First-principles data

Formula & Symmetry & Case & Method & Plasma frequency ωp of the free electrons [eV] \\
\hline
GeLiZn & P4/nmm & wavelength: 633, thickness: 10 & PBEsol, from the optical spectrum & 6.02 \\
Lu2NiZn & Fm-3m & - & r2SCAN, from the optical spectrum & 4.75 \\